Relaxed structures from a DFT study of these cases:
- Ag on Mo's site in Mo3Al (Pm-3n)
- Ag on Al's site in Mo3Al (Pm-3n)
- dissolved Ag in Mo3Al (Pm-3n)
- Ag migration by the vacancy mechanism in Mo3Al (Pm-3n)

They can include metastable forms and reference structures, such as a clean host or a free molecule. Learned potentials proposed many of the starting structures, and made any amorphous part.

The perfect supercell (32 Al and 96 Mo atoms), relaxed in r2SCAN:
128
Lattice="9.893 0 9.893 0 9.893 9.893 -9.893 -9.893 0" pbc="T T T"
Al -7.423 -7.42 2.473
Mo -6.187 -4.946 2.472
Mo -3.713 -4.947 2.473
Al -2.477 -2.473 2.472
Mo -1.24 0 2.472
Mo 1.233 0 2.473
Mo -4.95 -7.42 3.709
Mo -4.95 -2.474 3.709
Mo -0.003 -2.474 3.709
Mo -0.003 2.473 3.709
Mo -7.424 -6.183 4.946
Mo -2.478 -6.183 4.946
Al -4.95 -4.947 4.946
Al -0.004 -4.947 4.946
Mo -7.423 -3.71 4.945
Mo -2.477 -3.71 4.945
Mo -2.478 -1.237 4.946
Mo 2.469 -1.237 4.946
Al -0.004 0 4.946
Al 4.943 0 4.946
Mo -2.477 1.236 4.946
Mo 2.47 1.236 4.946
Mo -4.951 -7.42 6.182
Mo -4.951 -2.473 6.182
Mo -0.004 -2.473 6.182
Mo -0.005 2.474 6.183
Al -2.477 -7.42 7.419
Mo -6.187 -4.947 7.418
Mo -3.714 -4.947 7.419
Mo -1.241 -4.947 7.419
Mo 1.233 -4.947 7.419
Al -7.424 -2.474 7.419
Al -2.477 -2.474 7.419
Al 2.469 -2.474 7.419
Mo -6.187 0 7.418
Mo -3.714 -0.001 7.419
Mo -1.241 0 7.419
Mo 1.232 -0.001 7.419
Mo 3.706 0 7.419
Mo 6.179 -0.001 7.419
Al -2.477 2.473 7.419
Al 2.469 2.473 7.419
Mo -1.241 4.947 7.419
Mo 1.232 4.946 7.419
Mo -0.004 -7.42 8.656
Mo -4.95 -2.474 8.655
Mo -0.004 -2.474 8.656
Mo 4.943 -2.474 8.655
Mo -4.95 2.473 8.655
Mo -0.004 2.473 8.656
Mo 4.943 2.472 8.655
Mo -0.004 7.419 8.656
Mo -2.477 -6.184 9.893
Mo 2.469 -6.184 9.892
Al -0.004 -4.947 9.892
Al 4.943 -4.947 9.892
Mo -2.477 -3.71 9.892
Mo 2.47 -3.71 9.892
Mo -7.424 -1.237 9.893
Mo -2.477 -1.237 9.893
Mo 2.469 -1.237 9.892
Mo 7.416 -1.237 9.893
Al -4.95 0 9.892
Al -0.004 0 9.892
Al 4.943 0 9.892
Al 9.889 0 9.892
Mo -7.423 1.236 9.892
Mo -2.477 1.236 9.892
Mo 2.47 1.236 9.892
Mo 7.416 1.236 9.892
Mo -2.477 3.71 9.893
Mo 2.469 3.709 9.893
Al -0.004 4.946 9.893
Al 4.943 4.946 9.892
Mo -2.477 6.183 9.892
Mo 2.47 6.183 9.892
Mo -0.004 -7.42 11.129
Mo -4.95 -2.473 11.129
Mo -0.004 -2.473 11.129
Mo 4.943 -2.473 11.129
Mo -4.95 2.473 11.129
Mo -0.004 2.473 11.129
Mo 4.943 2.473 11.129
Mo -0.004 7.42 11.129
Mo -1.24 -4.947 12.365
Mo 1.233 -4.947 12.366
Al -2.477 -2.473 12.366
Al 2.47 -2.473 12.365
Mo -6.187 0 12.365
Mo -3.714 0 12.366
Mo -1.24 0 12.365
Mo 1.233 0 12.366
Mo 3.706 0 12.365
Mo 6.179 -0.001 12.366
Al -2.477 2.473 12.366
Al 2.47 2.473 12.366
Al 7.416 2.473 12.366
Mo -1.24 4.947 12.366
Mo 1.233 4.946 12.366
Mo 3.706 4.947 12.365
Mo 6.18 4.946 12.366
Al 2.47 7.419 12.365
Mo -0.003 -2.474 13.602
Mo -0.003 2.473 13.602
Mo 4.943 2.473 13.602
Mo 4.943 7.419 13.602
Mo -2.478 -1.237 14.839
Mo 2.469 -1.237 14.839
Al -0.004 0 14.839
Al 4.943 0 14.838
Mo -2.477 1.237 14.839
Mo 2.469 1.237 14.838
Mo 2.469 3.71 14.839
Mo 7.416 3.71 14.839
Al 4.943 4.946 14.839
Al 9.889 4.947 14.839
Mo 2.47 6.183 14.838
Mo 7.416 6.183 14.838
Mo -0.005 -2.473 16.076
Mo -0.004 2.473 16.076
Mo 4.942 2.473 16.075
Mo 4.942 7.42 16.075
Mo -1.241 0 17.312
Mo 1.233 -0.001 17.312
Al 2.469 2.473 17.312
Mo 3.706 4.946 17.311
Mo 6.179 4.946 17.312
Al 7.416 7.419 17.312
